Computed values

Task: estimate the r2SCAN with the coupling to phonons result for LaMgAl3 (I4mm) (spin-orbit: if heavy).
Answer: γ (r2SCAN, with SOC correction if any) 4.08 mJ/(mol K²)

Q: What does r2SCAN with the coupling to phonons give for NdRu2B2 (Fddd) (spin-orbit: if heavy)?
A: The γ (r2SCAN, with SOC correction if any) is 6.69 mJ/(mol K²).